First-principles data

formula  symmetry  functional  mean longitudinal polar phonon [meV]
ZnSiAsP  Cc  r2SCAN meta-GGA  44
β-In2S3  -  r2SCAN meta-GGA  36
La2Pt2O7  Fd-3m  r2SCAN meta-GGA  40
Zn4SiS6  Cc  r2SCAN meta-GGA  35
SrZn2As2  P-3m1  r2SCAN meta-GGA  27
YBiV2O8  I-4m2  r2SCAN meta-GGA  52
Y2ZnSe4  Fd-3m  r²SCAN+rVV10 and r²SCAN  28
AgTaP2O6(P2O7)  P212121  r2SCAN meta-GGA  68
YAgOSe  P4/nmm  r2SCAN meta-GGA  29
C5H4O4  Cmcm  r²SCAN+rVV10 and r²SCAN  33
Sr3Mg2Cu2P4  P-3m1  r2SCAN meta-GGA  34
La(CN2)F  Cmcm  r2SCAN meta-GGA  50